According to LAK with a full core hole on r2SCAN geometries, an O atom (neighbours Ga at 1.94 Å (which has 5 O), Zn at 2.01 Å (4 O), In at 2.06 Å (4 O); 2.79 Å from the defect) at an O vacancy (charge 0; the missing O was bonded to 1 Ga and 2 Zn; nearest metals Ga at 1.4 Å, Zn at 1.8 Å, Zn at 1.9 Å, Ga at 2.9 Å and Ga at 3.0 Å) in amorphous InGaZnO$_4$ generated with a cooling rate of 3 K/ps (broadened by 1 eV, energy scale aligned to the experimental peak of ZnO) (remark: such values missed their lab check; a learned potential made the glass) has an oxygen K-edge XAS onset (0.25 Mb cross-section threshold) of 531.16 eV, an O K-edge XAS intensity-weighted average energy (IWAE, 528–548 eV) of 538.63 eV, an E$_{peak}$ (O K-edge XAS, peak 1 of 3) of 534.4 eV, an energy of the 2nd of 3 maxima in the oxygen K-edge X-ray absorption spectrum of 539.1 eV and an O K-edge XANES peak position (peak 3 of 3) of 547.3 eV.